According to SevenNet-l3i5 (machine-learned potential), a neutral Zr vacancy in HfZr2CN2 [P-3m1] (24-atom cell, from the pure elements) has a formation energy of 4.80 eV.